Calculated properties

DFT-HSE06 run on lithium rubidium sulfate (#82) finished: theoretical band gap = 6.89 eV